tetragonal Na2PdCl4 (P4/ncc); r2SCAN meta-GGA; net magnetic moment μ: 0.00 Bohr magnetons per atom
tetragonal DyOI (P4/nmm); DFT (PBE) (remark: 4f moments left out); net magnetic moment μ: 0.00 Bohr magnetons per atom
CoB (Cmcm); DFT (PBE); net magnetic moment μ: 0.00 Bohr magnetons per atom
Bi4Ge5Te11 (Cm); r²SCAN+D4; net magnetic moment μ: 0.00 Bohr magnetons per atom